We ran HSE06 on copper manganese oxide (CuMnO$_{2}$) (C2/m) (temperature: 300) and found that its Γ$_{4ph}$/Γ$_{total}$ of heat-carrying modes (300 K, BTE, HSE06) is 13.1 % and its phonon MFP at 50% of cumulative κ$_{L}$ at 300 K from the HSE06 Boltzmann transport equation is 93.7 nm.
We ran HSE06 on Sr$_{2}$Ag$_{2}$NiO$_{2}$Se$_{2}$ (I4/mmm) (temperature: 300) and found that its Γ$_{4ph}$/Γ$_{total}$ of heat-carrying modes (300 K, BTE, HSE06) is 22.3 % and its phonon MFP at 50% of cumulative κ$_{L}$ at 300 K from the HSE06 Boltzmann transport equation is 1.9 nm.
We ran HSE06 on LaCrTeO$_{6}$ (P-31c) (temperature: 300) and found that its Γ$_{4ph}$/Γ$_{total}$ of heat-carrying modes (300 K, BTE, HSE06) is 4.9 % and its phonon MFP at 50% of cumulative κ$_{L}$ at 300 K from the HSE06 Boltzmann transport equation is 25.6 nm.
When nickel platinum fluoride (NiPtF$_{6}$) (R-3) (temperature: 300) is calculated with HSE06, the Γ$_{4ph}$/Γ$_{total}$ of heat-carrying modes (300 K, BTE, HSE06) is 8.0 % and the phonon MFP at 50% of cumulative κ$_{L}$ at 300 K from the HSE06 Boltzmann transport equation is 36.4 nm.
We ran HSE06 on LiNbO3-type manganese titanate (temperature: 300) and found that its Γ$_{4ph}$/Γ$_{total}$ of heat-carrying modes (300 K, BTE, HSE06) is 6.0 % and its phonon MFP at 50% of cumulative κ$_{L}$ at 300 K from the HSE06 Boltzmann transport equation is 33.9 nm.
We ran HSE06 on magnesium tantalum vanadium oxide (MgTa$_{4}$VO$_{12}$) (P1) (temperature: 300) and found that its Γ$_{4ph}$/Γ$_{total}$ of heat-carrying modes (300 K, BTE, HSE06) is 4.9 % and its phonon MFP at 50% of cumulative κ$_{L}$ at 300 K from the HSE06 Boltzmann transport equation is 44.2 nm.
We ran HSE06 on calcium copper oxide (CaCu$_{3}$O$_{4}$) (Pm-3n) (temperature: 300) and found that its Γ$_{4ph}$/Γ$_{total}$ of heat-carrying modes (300 K, BTE, HSE06) is 4.0 % and its phonon MFP at 50% of cumulative κ$_{L}$ at 300 K from the HSE06 Boltzmann transport equation is 49.1 nm.
When magnesium gallium chromium sulfide (Mg$_{2}$GaCr$_{3}$S$_{8}$) (R-3m) (temperature: 300) is calculated with HSE06, the Γ$_{4ph}$/Γ$_{total}$ of heat-carrying modes (300 K, BTE, HSE06) is 4.6 % and the phonon MFP at 50% of cumulative κ$_{L}$ at 300 K from the HSE06 Boltzmann transport equation is 128.1 nm.
When NiMnSb$_{2}$O$_{6}$ (C2/c) (temperature: 300) is calculated with HSE06, the Γ$_{4ph}$/Γ$_{total}$ of heat-carrying modes (300 K, BTE, HSE06) is 4.8 % and the phonon MFP at 50% of cumulative κ$_{L}$ at 300 K from the HSE06 Boltzmann transport equation is 28.9 nm.
When tantalum vanadium oxide (TaVO$_{4}$) (I4$_{1}$md) (temperature: 300) is calculated with HSE06, the Γ$_{4ph}$/Γ$_{total}$ of heat-carrying modes (300 K, BTE, HSE06) is 5.9 % and the phonon MFP at 50% of cumulative κ$_{L}$ at 300 K from the HSE06 Boltzmann transport equation is 73.4 nm.
We ran HSE06+D3 on Ge$_{3}$Te$_{4}$ (R-3m) and found that its Γ$_{4ph}$/Γ$_{total}$ of heat-carrying modes (300 K, BTE, HSE06) is 7.7 %, its phonon MFP at 50% of cumulative κ$_{L}$ at 300 K from the HSE06 Boltzmann transport equation is 13.8 nm and its increase in lattice thermal conductivity on isotopic purification at 300 K (HSE06) is 1.6 %.
When AlV2O6 (P21) (temperature: 300) is calculated with HSE06, the Γ$_{4ph}$/Γ$_{total}$ of heat-carrying modes (300 K, BTE, HSE06) is 5.0 % and the phonon MFP at 50% of cumulative κ$_{L}$ at 300 K from the HSE06 Boltzmann transport equation is 24.2 nm.